transition-state theory on optB88-vdW//r2SCAN+rVV10 predicts that the reaction [C4H12NSi]* + Mo(CO)6 → [C4H12NSi]Mo(CO)5* + CO at a full inhibitor layer of bis(dimethylamino)dimethylsilane (bound by SiMe2(NMe2)2 + H* → SiC4H12N* + C2H7N; 2.1 per nm²), less one molecule per cell, on a-SiO2 with a surface OH coverage of 4.1 per nm² (lateral cell area 1.45 nm², under 10 Pa of gas) (remark: not checked against measurements; an unconfirmed saddle; one patch of a glass that a learned potential made; the reference layer relaxed to a lower form; the slab has a lower form; with estimated vibrations) has a log10 of the site-normalized net reaction rate in s⁻¹ at 150 °C, with competing channels neglected of -12.7, a log10 of the site-normalized net reaction rate in s⁻¹ at 250 °C, with competing channels neglected of -10.2 and a log10 of the site-normalized net reaction rate in s⁻¹ at 350 °C, with competing channels neglected of -8.5.